Computed values

formula	symmetry	case	functional	remark	result	measured
Pt3Ni4Ge3Si	P3m1	Sb substituting for Ge (next to 3 Ni and 3 Pt), 16.7% Sb	PBEsol	-	DOS within ~0.4 eV of E_F 0.452 states/eV per atom	-
intermetallic SnBi (100)	I-4m2, tetragonal	9.3 Å film	r²SCAN	-	DOS within ~0.2 eV of E_F 0.457 states/eV per atom	-
CuGaSe2	P-4m2	-	PBEsol	-	cell length a 3.922 Å; c-axis length 5.586 Å; D_calc 5.628 g/cc; mean nearest-neighbour distance 2.389 Å; avg. distance from Ga to its 4 NNs 2.445 Å	CuGaSe2 (chalcopyrite, I-42d): density = 5.56 g/cm³
barium cadmium oxide BaCdO2	P4/mmm, tetragonal	-	r²SCAN	doubtful: it includes the strain energy of another functional's geometry	E_mix (ref. BaO and CdO, both Fm-3m) 227.3 meV atom⁻¹	-